r2SCAN+rVV10 gives cation-codoped polar orthorhombic HfO2 containing Al (6.25% of cation sites) and W (3.12% of cation sites) (stress-free, one SQS (Hf29Al2WO64), homogeneous switching, polar layers become spacers and spacers become polar) a mean travel of the anions relative to the cations of 0.485 Å and an effective charge of an anion over its travel of -1.93 e.
r2SCAN+rVV10 gives polar orthorhombic (Pca21) HfO2 with Nd on 6.25% of the cation sites and compensating vacancies on 1.56% of the O sites ((001) film at -2% biaxial strain, one quasi-random Hf30Nd2O63 cell, uniform polarization reversal with oxygen crossing the cation planes, through Pbcm) a mean travel of the anions relative to the cations of 0.685 Å and an effective charge of an anion over its travel of -1.99 e.
r2SCAN+rVV10 gives ferroelectric orthorhombic (Pca2_1) HfO2 with 1.56% uncompensated oxygen vacancies (per O site) ((001) film strained 0% biaxially, Hf32O63 model cell, uniform switching in which each polar layer turns spacer and each spacer turns polar) a mean travel of the anions relative to the cations of 0.576 Å and an effective charge of an anion over its travel of -1.98 e.
r2SCAN+rVV10 gives wurtzite AlN with Zn on 8.33% of the cation sites and Hf on 8.33% of the cation sites ((0001) film at +1% biaxial strain, one quasi-random Al40Zn4Hf4N48 cell, uniform polarization reversal through the layered hexagonal structure) a mean travel of the anions relative to the cations of 1.100 Å and an effective charge of an anion over its travel of -3.00 e.
r2SCAN+rVV10 predicts that polar orthorhombic (Pca21) ZrO2 with La on 6.25% of the cation sites and Cl on 3.12% of the anion sites (stress-free, one quasi-random Zr30La2O62Cl2 cell, uniform polarization reversal through the tetragonal structure) has a mean travel of the anions relative to the cations of 0.600 Å and an effective charge of an anion over its travel of -1.87 e.
r2SCAN+rVV10 predicts that polar orthorhombic (Pca21) Hf0.5Zr0.5O2 (ε = 0% (biaxial), (011) film, Hf16Zr16O64 SQS supercell, uniform P reversal, oxygen moving across the cation planes via a Pbcm structure) has a mean travel of the anions relative to the cations of 0.692 Å and an effective charge of an anion over its travel of -2.03 e.
r2SCAN+rVV10 predicts that wurtzite AlN co-doped with Zn (12.5% of cation sites) and W (4.17% of cation sites) (σ = 0, Al40Zn6W2N48 SQS (one configuration), homogeneous P reversal, wurtzite → h-BN-like → inverted wurtzite) has a mean travel of the anions relative to the cations of 1.176 Å and an effective charge of an anion over its travel of -2.98 e.
r2SCAN+rVV10 predicts that Be-substituted wurtzite ZnO (8.33% cation-site substitution) ((0001) epitaxial film, biaxial strain of 0%, alloy modelled by one Zn44Be4O48 SQS, spatially uniform P reversal passing through hexagonal BN-like layers) has a mean travel of the anions relative to the cations of 1.235 Å and an effective charge of an anion over its travel of -1.99 e.
r2SCAN+rVV10 predicts that Gd- and F-doped o-ZrO2 (Pca2₁), Gd on 12.5% of cation sites and F on 6.25% of anion sites (zero pressure, single Zr28Gd4O60F4 SQS realization, uniform (no nucleation or domain walls) switching via Pbcm with through-plane O displacement past the cations) has a mean travel of the anions relative to the cations of 0.732 Å and an effective charge of an anion over its travel of -1.88 e.
r2SCAN+rVV10 gives cation-codoped polar orthorhombic HfO2 containing La (3.12% of cation sites) and P (3.12% of cation sites) (no applied stress, one quasirandom Hf30LaPO64 supercell, single-domain homogeneous reversal by way of the T phase (P4_2/nmc)) (remark: the tetragonal structure is distorted) a mean travel of the anions relative to the cations of 0.510 Å and an effective charge of an anion over its travel of -1.91 e.
r2SCAN+rVV10 predicts that polar orthorhombic (Pca21) HfO2 with La on 6.25% of the cation sites and compensating vacancies on 1.56% of the O sites ((111) film at +3% biaxial strain, one quasi-random Hf30La2O63 cell, uniform polarization reversal through the tetragonal structure) (remark: the tetragonal structure is no minimum here, so the path may pass by others) has a mean travel of the anions relative to the cations of 0.432 Å and an effective charge of an anion over its travel of -1.90 e.
r2SCAN+rVV10 gives wurtzite GaN co-doped with Mg (16.7% of cation sites) and Zr (16.7% of cation sites) ((0001) epitaxial film, biaxial strain of +2%, alloy modelled by one Ga32Mg8Zr8N48 SQS, spatially uniform P reversal passing through hexagonal BN-like layers) a mean travel of the anions relative to the cations of 1.094 Å and an effective charge of an anion over its travel of -3.08 e.
r2SCAN+rVV10 predicts that polar orthorhombic (Pca21) ZrO2 with N on 3.12% of the anion sites and compensating vacancies on 1.56% of the O sites ((001) film at 0% biaxial strain (Zr32O61N2 cell), uniform switching through the Pbcm phase, oxygen moving across the cation layers) has a mean travel of the anions relative to the cations of 0.712 Å and an effective charge of an anion over its travel of -2.01 e.
r2SCAN+rVV10 gives cation-codoped polar orthorhombic Hf0.5Zr0.5O2 containing Ba (6.25% of cation sites) and W (6.25% of cation sites) (stress-free, one SQS (Hf14Zr14Ba2W2O64), homogeneous switching, polar layers become spacers and spacers become polar) a mean travel of the anions relative to the cations of 0.536 Å and an effective charge of an anion over its travel of -1.97 e.